Simulation summary

According to harmonic transition-state theory on RPBE//rev-vdW-DF2, scission of surface-bound Hf(NH$_{2}$)(HF)F$_{2}$ into surface-bound Hf(NH$_{2}$)F$_{2}$ and HF on the Hf/N termination of HfN(100) (remark: freeing the products takes more than this barrier; a reactant or product has no intact minimum) has a log10 k$_{fwd}$ (s⁻¹) at 200 °C of 13.0, a log10 k$_{fwd}$ (s⁻¹) at 300 °C of 13.1 and a log10 k$_{fwd}$ (s⁻¹) at 400 °C of 13.1.
At the rev-vdW-DF2 level, solid Nd(C12H22NO2)3 (C12H22NO2 has SMILES CCC(C=C([O-])C(C)(C)C)=NCCOC) (molecular solid, space group: P$\bar{1}$, formula units per primitive cell: 2) (remark: this method missed its lab check on differences between like compounds; probably too high, as the crystal has no thermal expansion or disorder) shows a Δ$_{sub}$S at 298 K and 1 bar of 283 J/(mol K).
According to PBEsol ΔSCF on r2SCAN+rVV10 geometries, a Cl atom (bonded to Si; one of 3 alike) of intact adsorbed Si2Cl6 on hydroxylated ($\bar{1}$11) surface of monoclinic ZrO$_{2}$ with 4.5 bridging OH groups per nm² (coverage 0.75 × 10¹⁴ cm⁻²) (remark: its lab check passed, but had no case like this; partly dissociated, with a bond stretched by over 18%; a bond of the surface opens) has a Cl 2p3/2 core ionization energy (relative to the vacuum level of the surface with no adsorbate, calibrated using one experimental peak) of 204.08 eV.
According to DD-PBE0 on HSE06 geometries, Al on Hf's site next to Sc on Hf's site in HfZrO4 (space group Pc) (polar orthorhombic phase, Hf and Zr in alternate (001) planes, charge -1, spin 1/2, about C1 symmetry, nucleus: O with 1 Al at 1.99 Å, 1 Hf at 2.05 Å and 1 Zr at 2.19 Å, 2.33 Å from the atom with the most spin) (remark: this charge is never the stable one) has a ¹⁷O A$_{iso}$ of -41.5 MHz, an anisotropic ¹⁷O hyperfine coupling constant b (A∥ = a + 2b) of -32.9 MHz, an e²qQ/h for ¹⁷O of -2.27 MHz and an atomic spin population (Voronoi partitioning) of 0.197 electrons.
At the optB88-vdW//rev-vdW-DF2 level, the dissociation of adsorbed AlH$_{2}$F into adsorbed AlHF and H on the Al/Ru-terminated RuAl(110) surface (remark: this method puts whole depositions too far uphill) shows a surface reaction energy ΔE, each adsorbate in its own cell of 0.05 eV.
At the PBEsol on HSE06 geometries level, a Ti$_{Al}$-Si$_{Al}$ pair in 2H-AlN (charge -1, spin 3/2, about C1 symmetry, nucleus: Si with 4 N at 1.68 to 1.79 Å, part of the defect, 3.21 Å from the atom with the most spin) shows an atomic spin population (Voronoi partitioning) of 0.040 electrons.
According to transition-state theory on rev-vdW-DF2//r2SCAN+rVV10, the etch step (*Ge)(*Si)Ge(OH)2 + H2O(g) → (*Si)Ge(OH)3 + *GeH (H2O breaking the Ge-Ge back bond; once the site has reacted with 1 H2O) on (2×1) Si$_{0.5}$Ge$_{0.5}$(100) with one hydrogen atom chemisorbed on each atom of the surface dimers (Ge site (starting bonds O 1.79, O 1.80, Si 2.40, Ge 2.44 Å) whose 2.44 Å bond is broken, cell area 1.22 nm²) (remark: r2SCAN+rVV10 missed its lab check on barriers; one random arrangement of the alloy) has a log10 of the reaction rate per free site in s⁻¹ from the gas phase at 1 Torr and 25 °C of -16.4, a log10 of the reaction rate per free site in s⁻¹ from the gas phase at 1 Torr and 250 °C of -8.4, a log10 of the reaction rate per free site in s⁻¹ from the gas phase at 1 Torr and 600 °C of -4.0, a log base 10 of the per-second reaction rate constant of the adsorbed species at 25 °C of -12.9, a log base 10 of the per-second reaction rate constant of the adsorbed species at 250 °C of -2.0 and a log base 10 of the per-second reaction rate constant of the adsorbed species at 600 °C of 3.8.
At the rev-vdW-DF2 level, the band of the antisymmetric Si-C stretch of CH3 bonded to Si (mixed with the rock of CH3 bonded to Si; the lower in wavenumber of 2 such; 2 modes per cell) at the reacting site after the step N-H* + SiMe3(NMe2) → N-SiMe3* + HNMe2 on Si$_{3}$N$_{4}$ (amorphous, surface NH$_{2}$: 4.3 nm⁻², surface NH: 4.3 nm⁻²) (1.2 nm² surface cell) (remark: one small patch, and a learned potential made the glass; the product may have lower forms) shows an average bond length for the stretching mode of 1.885 angstrom.
At the optB86b-vdW on r2SCAN geometries level, W dissolved in hexagonal MoP (space group No. 187) (element-rich limits at μ$_{i}$ = μ$_{i}$(pure element) or where a vacancy formation energy reaches zero, other compounds neglected) (remark: the same calculation in r2SCAN missed its lab check; this route is in doubt) shows an equilibrium E$_{a}$ for Mo-vacancy-assisted diffusion from the ground-state site, Mo-rich of 6.45 eV and an equilibrium activation energy Q for diffusion via Mo vacancies in the P-rich limit, measured from its lowest-energy site of 5.08 eV.
According to ωB97M-V//ωB97X-D3(BJ), gaseous Mn(OH)(hfac)⁻ (quintet, anion of: (hexafluoroacetylacetonato)(hydroxo)manganese) (remark: spin-contaminated) has an electronic energy at spin multiplicity 7 referenced to multiplicity 5 of 0.18 eV.
According to r2SCAN ΔSCF on r2SCAN+rVV10 geometries, a Ti atom (bonded to 4 O, and to 2 O of the surface) of intact adsorbed Ti(OMe)4 on amorphous HfO$_{2}$ with 6.7 OH groups/nm² (coverage 0.84 × 10¹⁴ cm⁻²) (remark: not checked against measurements; one small patch, and a learned potential made the glass; a bond of the surface opens; less sure, as electrons probably drifted into a level that the hole pulls down; less sure for a transition metal in a compound) has a core-level Ti 2p3/2 binding-energy shift (relative to Ti bonded to 4 O in gaseous Ti(OMe)4) of -0.33 eV and a final-state (screening) part of the Ti 2p3/2 shift (relative to Ti bonded to 4 O in gaseous Ti(OMe)4) of -1.54 eV.
According to r2SCAN+rVV10//rev-vdW-DF2, adsorbed N atom on CH$_{2}$CHCH$_{2}$-precovered Mo(110), CH$_{2}$CHCH$_{2}$ precoverage 2.7 × 10¹⁴ cm⁻² (supercell area of 1.12 nm²) (remark: the same calculation in rev-vdW-DF2 missed its lab check on clean surfaces) has an E$_{f}$ (vs. NH$_{3}$(g), H$_{2}$(g)) of -0.98 eV and an E$_{ads}$ − E$_{ads}$(clean surface), positive if weaker of -0.03 eV.
According to r2SCAN, Cl diffusion along the Σ3 (111)[1-10] symmetric tilt grain boundary in fcc Cu (remark: this method missed its lab check) has an activation energy Q for diffusion parallel to [1$\bar{1}$0], incl. any defect formation of 1.36 eV, an activation energy Q for diffusion parallel to [11$\bar{2}$], incl. any defect formation of 1.36 eV, an activation energy in the easiest direction minus the bulk value of -0.08 eV and a lowest grain-boundary diffusion activation energy relative to bulk, including the segregation energy of -0.07 eV.
According to r2SCAN+rVV10//rev-vdW-DF2, CH$_{3}$I surface species on a NiAl(100) slab with aluminum termination (remark: the same calculation in rev-vdW-DF2 missed its lab check) has an adsorbate binding energy (negative = attractive) of -0.75 eV and a formation energy taking CH$_{4}$(g), HI(g) and H$_{2}$(g) as reference states of -0.02 eV.
At the r2SCAN ΔSCF level, Hf on In's site in zinc-blende InP (space group F-43m) (charge +1, atom: In with 4 P at 2.55 to 2.60 Å, 4.2 Å from the defect) (remark: such values missed their lab check, which had only other elements; one k-point can split like atoms by about 0.3 eV) shows an E$_{B}$(In 3d) − E$_{B}$(In 3d, perfect crystal) of 0.29 eV, an In 3d initial-state CLS vs. defect-free bulk of 0.30 eV and a core-hole screening component of the indium 3d XPS chemical shift vs. the defect-free crystal of -0.01 eV.
According to rev-vdW-DF2, Ni(C2H4)Cl adsorbed on Ni(111) has a shortest Ni_ads–Ni_surf distance of 2.35 angstrom, a shortest adsorbate-to-substrate Cl–Ni bond distance of 2.33 angstrom, a max. Ni-C bond length (adsorbate) of 2.01 angstrom, a d(C–H) in the adsorbate of 1.09 angstrom, a d(C–C) in the adsorbate of 1.40 angstrom and a d(Ni–Cl) in the adsorbate of 2.33 angstrom.